Simulation summary

## P2 Rh2 Sr1 (space group #139)
GGA-PBE results
net magnetic moment μ: 0.00 μB/atom

## Be1 Mg2 N2 (space group #72)
HSE results
net magnetic moment μ: 0.00 μB/atom

## As2S (space group I212121)
r²SCAN results
net magnetic moment μ: 0.00 μB/atom

## Gd2 O6 Se1 (space group #121)
r²SCAN results
net magnetic moment μ: 0.00 μB/atom

## K2 Ni3 O4 (space group #166)
r²SCAN results
net magnetic moment μ: 0.00 μB/atom

## thorium oxide (space group #129)
HSE results
net magnetic moment μ: 0.00 μB/atom

## LaScS3 (space group Pnma)
GGA-PBE results
net magnetic moment μ: 0.00 μB/atom

## BaPtZn (space group P63/mmc)
r²SCAN results
net magnetic moment μ: 0.00 μB/atom

## K4 Na2 O6 Te1 (space group #14)
r²SCAN results
net magnetic moment μ: 0.00 μB/atom

## CuPt-ordered In$_{2}$SbAs
r²SCAN results
net magnetic moment μ: 0.00 μB/atom

## B3 Ca4 Na1 O9 (space group #40)
r²SCAN results
net magnetic moment μ: 0.00 μB/atom

## NaBaFe2O6 (space group P4/mmm)
r²SCAN results
net magnetic moment μ: 0.78 μB/atom

## Cl5 Co1 F1 Zr1 (space group #1)
r2SCAN+U results
remark: the magnetic order is undecided
net magnetic moment μ: 0.38 μB/atom

## LaFe4P12 (space group Im-3)
GGA-PBE results
net magnetic moment μ: 0.00 μB/atom

## Tm5Al2Si (space group Cmcm)
r²SCAN results
remark: 4f moments left out
net magnetic moment μ: 0.00 μB/atom

## Pd6 Sb1 Sn2 (space group #189)
r²SCAN results
net magnetic moment μ: 0.00 μB/atom